Formula  Functional  Remark  Result
RuO(OH)(a) → RuO(a) + OH(a) on the ruthenium (10-15) surface  harmonic transition-state theory on optB88-vdW//rev-vdW-DF2  the same calculation in rev-vdW-DF2 missed its lab check on barriers; the barrier may be too low, as DFT didn't follow the whole path  log10 of the forward rate constant in s⁻¹ (200 °C) 9.8; log10 of the forward rate constant in s⁻¹ (300 °C) 10.3; log10 of the forward rate constant in s⁻¹ (400 °C) 10.7; log10 of the backward rate constant in s⁻¹ (300 °C, per site at unit coverages) 6.1
the reaction N2H4* + Br* → NH2NH* + HBr* on Mo(111)  harmonic transition-state theory on rev-vdW-DF2  this method missed its lab check on barriers  log10 of the forward rate constant in s⁻¹ (200 °C, per site at unit coverages) -1.7; log10 of the forward rate constant in s⁻¹ (300 °C, per site at unit coverages) 0.9; log10 of the forward rate constant in s⁻¹ (400 °C, per site at unit coverages) 2.8; log10 of the backward rate constant in s⁻¹ (300 °C, per site at unit coverages) 11.2